Calculated properties

At the ωB97M(2)//PBE0-D3(BJ) level, the gas-phase reaction GaH3 + NH3 → GaH2(NH2) + H2 (remark: not checked against measurements) shows a reaction enthalpy change, ΔH_rxn (298 K) of -42.6 kJ mol⁻¹.

According to ωB97M-V//PBE0-D3(BJ), the gas-phase reaction GeH3(OEt) → GeH3(OH) + C2H4 (remark: not checked against measurements) has a reaction enthalpy change, ΔH_rxn (298 K) of 58.4 kJ mol⁻¹, a Gibbs free energy of reaction at 298 K and 1 bar of 12 kJ mol⁻¹, a Gibbs free energy of reaction at 500 K and 1 bar of -21 kJ mol⁻¹ and a Gibbs free energy of reaction at 700 K and 1 bar of -54 kJ mol⁻¹.